Calculated properties

process Si(OH)2(OSiH3)(CH2CH2CH3) + HF → SiF(OH)2(CH2CH2CH3) + SiH3(OH) in the aqueous phase, non-ionized species at 1 mol·L⁻¹ in pure water, solvent not modeled explicitly by ωB97M-V/SMD//B3LYP-D4 (remark: checked against only a few measurements; the continuum hydrates HF too weakly) → Gibbs energy of reaction at 25 °C -32.7 kJ/mol, electronic energy of reaction -26.5 kJ/mol
a-HfO2 slab with 6.7 surface OH per nm², reaction C5H13O3Si* + H2O → C5H14O3Si + OH* at a full inhibitor layer of trimethoxy(propyl)silane (bound by Si(nPr)(OMe)3 + H* → SiC5H13O2* + CH4O; 2.5 per nm²), 1.19 nm² supercell, gas pressure 10 Pa by transition-state theory on r2SCAN+rVV10 (remark: this method missed its lab check on layers' densities and losses; one patch of a glass that a learned potential made) → Arrhenius activation energy of the reaction from the adsorbed state (250 °C) 0.78 eV, log10 of the prefactor of the reaction from the adsorbed state in s⁻¹ (250 °C) 11.9, log10 of the rate constant of the reaction from the adsorbed state in s⁻¹ (250 °C) 4.3, log10 of the reverse rate constant in s⁻¹ (250 °C) 10.3, Arrhenius activation energy of desorption of the gaseous product (250 °C) 0.91 eV, log10 of the prefactor of desorption of the gaseous product in s⁻¹ (250 °C) 21.2
4H-SiC, vacancy–vacancy defect pair (v_Si–v_Si), both defects at cubic (k) sites of the Si sublattice, net magnetic moment 3 μB when the charge is -1 and 4 μB when it is -2 by HISS (remark: the same atoms are lower as another defect; the spin is unsure; the pair isn't bound at some charges; from an extrapolated curve; such values missed their lab check) → relaxation energy (charge -2, from the geometry of charge -1) 0.97 eV
SiCl3_ad → SiCl2_ad + Cl_ad on the (010) facet of ScSi terminated by both Sc and Si (axis lengths c < a < b) by r2SCAN+rVV10//rev-vdW-DF2 (remark: not checked against measurements; the program warned about an electronic state) → reaction energy (each species adsorbed separately) -1.30 eV
polar orthorhombic (Pca21) Hf0.5Zr0.5O2 with Nd on 12.5% of the cation sites and compensating vacancies on 3.12% of the O sites, stress-free, Hf14Zr14Nd4O62 SQS supercell, one configuration by r2SCAN+rVV10 (remark: not checked against measurements) → lattice constant a 5.285 Å, lattice constant b 5.100 Å, lattice constant c 5.154 Å
Al(C2H5)2Cl adsorbed on Al/Ni-terminated NiAl(110) by rev-vdW-DF2 → zero-point energy change on adsorption -0.01 eV, net Bader charge on the adsorbate -0.17 e, work function change on adsorption (one adsorbate per 0.94 nm²) 0.02 eV, highest harmonic wavenumber of the adsorbate 2991 cm-1
a-TiO2 slab with 4.1 surface OH per nm², reaction [C5H6N]* + Ru(tmm)(CO)3 → [C5H6N]Ru(tmm)(CO)2* + CO (Ru(tmm)(CO)3 = tricarbonyl(trimethylenemethane)ruthenium) at a full inhibitor layer of pyridine (bound by pyridine + H* → C5H6N*; 1.4 per nm²), less one molecule per cell,, 1.46 nm² supercell, gas pressure 10 Pa by transition-state theory on HSE06-D3(BJ)//r2SCAN+rVV10 (remark: not checked against measurements; a product has no bond to the surface, and might desorb; an unconfirmed saddle; one patch of a glass that a learned potential made; with estimated vibrations) → log10 of the net rate per site in s⁻¹, ignoring competing reactions (150 °C) -17.0, log10 of the net rate per site in s⁻¹, ignoring competing reactions (250 °C) -13.9, log10 of the net rate per site in s⁻¹, ignoring competing reactions (350 °C) -11.8
Si(100)-(2×1) with two H atoms per dimer, one at each end, Si atom (in F2Si; bonded to 2 F, and to 2 Si of the surface) of reacted SiF2 (inserted into a surface Si-Si bond), adsorbed at an areal density of 0.85/nm² by PBEsol ΔSCF on r2SCAN+rVV10 geometries (remark: its lab check passed, but had no case like this; other products may be lower) → core-level Si 2p3/2 binding energy (from the vacuum level of the adsorbate-free surface, calibrated to one measured line) 106.19 eV, core-level Si 2p3/2 binding-energy shift (relative to the substrate's own line) 2.20 eV
*RuO3 → *RuO2 + *O on Ru(0001) predosed with iodine to 5.9 atoms nm⁻², simulation cell of 1.02 nm² in the surface plane by r2SCAN+rVV10//rev-vdW-DF2 (remark: the same calculation in rev-vdW-DF2 missed its lab check on clean surfaces' barriers; the saddle has no imaginary mode on a rigid slab) → activation barrier from the adsorbed reactant 0.00 eV, reverse activation barrier from the separately adsorbed products 1.38 eV, energy of the transition state less that on the clean surface, both relative to the gas 2.00 eV
free-standing (201) slab of antipolar orthorhombic (Pbca) ZrO2 with 8 cation layers, Miller indices referred to a 10.1 × 5.3 × 5.1 Å cell, 3 H2O adsorbed per 75 Å² surface cell on each side by r2SCAN+rVV10 (remark: the same calculation in HSE06 missed its lab check; sensitive to the arrangement of H; the k-mesh can miss a band edge) → ionisation energy (from the bulk band edge, mean of both faces) 6.80 eV
bixbyite In2O3 (space group Ia-3), Sr on In's site, S6-symmetric In site, charge -1, no free-carrier scattering, 1e20 defects/cm³ by r2SCAN + T-matrix and Boltzmann transport (remark: this method missed its lab check on dopants that give free carriers) → lattice thermal conductivity at 300 K (with only the defect's mass change) 13.3 W/(m K)
Al(iPr-amd)Cl2 adsorbed on Al-terminated θ-CuAl2(001), iPr-amd: N,N'-diisopropylacetamidinate by rev-vdW-DF2 (remark: this method missed its lab check) → adsorption energy (negative if bound) -1.30 eV, formation energy (against Al(s), CH4(g), NH3(g), HCl(g) and H2(g)) 1.72 eV